DFT results

Crystal & Symmetry & Case & Method & Result \\
\hline
ordered Sr$_{0.75}$Ca$_{0.25}$O & Pm-3m, cubic & - & rigid-ion Morse (force field) & bulk elastic modulus 83 GPa \\
FeCo$_{2}$Ga & Fm-3m, cubic & at 6 GPa & SevenNet-0 (machine-learned potential) & longitudinal acoustic velocity (polycrystalline average) 5.529 km s⁻¹; transverse sound velocity v$_{t}$ of the polycrystalline aggregate 2.627 km s⁻¹; θ$_{D}$ from elastic constants 391.8 K \\